Computed values

At the HSE12s level, Co substituting for Ru in Mo3Ru (Pm-3n) (25% Co) shows an electronic DOS in a window of about ±0.4 eV centered on the Fermi energy of 0.753 states/eV per atom, a near-E_F spin polarization of 3.27 %, a M_tot per cell of 3.45 μ_B and a maximum site-projected spin moment of 2.516 μ_B.
At the DFT-PBEsol level, a neutral Sn vacancy (V_Sn) in rhombohedral In₅Sn (#155) (24-atom supercell) (remark: doubtful) shows an electronic DOS in a window of about ±0.4 eV centered on the Fermi energy of 0.538 states/eV per atom.
According to PET-MAD-S 1.6 (machine-learned potential), InAl2NAs2 (Cm) has an incompressibility of 86 GPa.
According to HSEsol, a vanadium-on-Mo substitution in rhombohedral BaMoF₆ (#148) (sublattice concentration 1/4) has a M_tot per cell of 7 μ_B and a maximum site-projected spin moment of 1.724 μ_B.